DFT results

compound; functional; remark; result
D019 Ti₃Al(0001)/cubic ScSb(100) stack; r2SCAN+rVV10; -; "work of separation W_sep 2.43 J/m^2; shortest interatomic distance across the interface 2.70 Å; contact potential difference Φ(Ti₃Al) − Φ(ScSb) 0.09 eV"
Fm-3m CaF2(110) on P4/nmm PrOI(001); r2SCAN+rVV10; -; "work of separation W_sep 0.21 J/m^2; shortest interatomic distance across the interface 3.35 Å; potential step due to the interface dipole -0.04 eV"
D019 Ti₃Al(101̄0)/monoclinic ZrO₂(110) stack; r2SCAN+rVV10; this method failed a lab check: work of separation; work of separation W_sep 2.44 J/m^2
F-43m GaP(110) on P-4m2 AlInP2(100) [zincblende (110)]; HSE06; not checked against measurements; "VBO (GaP relative to AlInP₂) 0.07 eV; CBO (GaP relative to AlInP₂) 0.10 eV"